First-principles data

YO in R-3m | r²SCAN | formation energy -3.1 eV/atom
C8H14F2O5 in P-1 | r²SCAN+rVV10 | formation energy -0.6 eV/atom
Sr2Zn4Ge3Bi in P-4m2 | r²SCAN | formation energy -0.4 eV/atom
K2CaS2O8 in R-3m | r²SCAN | formation energy -2.2 eV/atom
Cu2Ni5V in I4/mmm | r²SCAN | formation energy -0.1 eV/atom
Ga8NiLa2 in P4/mmm | r²SCAN | formation energy -0.4 eV/atom
PdRh4Zr5 in P4/mmm | r²SCAN | formation energy -0.8 eV/atom
BiTlLi4O6 in C2 | r²SCAN | formation energy -1.5 eV/atom
Fe2OF3 in Cmcm | r²SCAN+U | formation energy -2.3 eV/atom
RbCuTeSe3 in P21/m | r²SCAN+rVV10 | formation energy -0.5 eV/atom
ZrAuZnSn in Pmmm | r²SCAN | formation energy -0.4 eV/atom
ZnPt2Y6 in Immm | r²SCAN | formation energy -0.7 eV/atom
Ta3La2Si4 in P2_1/c | r²SCAN | formation energy -0.6 eV/atom
CsErSe2 in R-3m | r²SCAN+rVV10 | formation energy -2.0 eV/atom
Cu4Pb3CsCl12 in R32 | r²SCAN+U+rVV10 | formation energy -1.1 eV/atom
ZnPd2Mg2Sc in Pmc2_1 | r²SCAN | formation energy -0.6 eV/atom
InZnCuSc in F-43m | r²SCAN | formation energy -0.3 eV/atom
Co3Y in Pmmn | r²SCAN | formation energy -0.1 eV/atom
V4O5F7 in P1 | r²SCAN+U | formation energy -2.8 eV/atom
Zn2Y3Ca in P4/mmm | r²SCAN | formation energy -0.2 eV/atom
IrNbTa2 in Fm-3m | r²SCAN | formation energy -0.4 eV/atom
MnNb2Se6 in C2/m | r²SCAN+rVV10 | formation energy -0.8 eV/atom
Al2Ga3Ca2 in C2/m | r²SCAN | formation energy -0.4 eV/atom
YAg2Sb2 in Cmcm | r²SCAN | formation energy -0.5 eV/atom